Computed values

1. HfPdZn2 (space group F-43m): PET-OMat-S (machine-learned potential) Voigt–Reuss–Hill shear modulus 26.13 GPa, Young's modulus E in the Hill approximation 73.32 GPa, second-order elastic constant C<sub>11</sub> 136.6 GPa, second-order elastic constant C<sub>12</sub> 120.5 GPa, second-order elastic constant C<sub>44</sub> 54.45 GPa, ν<sub>H</sub> 0.403
2. monoclinic Cs2ThI4Br2 (space group C2/m): PET-OMat-S (machine-learned potential) formation enthalpy -1.7 eV atom⁻¹
3. Ir4Pd2In5Ga (space group I4/mmm): PET-OMAD-S (machine-learned potential) v<sub>t</sub> (polycrystal) 2.022 km s⁻¹, elastic-constant Debye temperature T<sub>D</sub> 266.9 K
4. MgAu<sub>2</sub>ZnIn (space group P3m1, trigonal): DFT-PBEsol (remark: without LO-TO splitting) maximum zone-center phonon frequency (no LO-TO splitting) 274 cm-1